First-principles data

r²SCAN+rVV10 run on GaAl2Sb3 (space group Cc) finished: mean atomic volume = 28.9 A^3/atom
DFT (r2SCAN) run on half-Heusler ScPtSb(1 1 0) surface finished: work function Φ = 3.90 eV
r²SCAN+rVV10 run on Zn(OH)Cl (space group P63mc, no. 186) finished: ρ_calc = 3.96 g/cm^3, E_hull (compound itself excluded from the hull) = 30 meV atom⁻¹, cohesive energy = 3.39 eV per atom
hybrid DFT (HSE06) run on Ce2Si2S7 (space group P-1, no. 2) finished: calculated minimum direct band gap = 3.27 eV, bandgap calculated with spin–orbit coupling (SOC) = 3.16 eV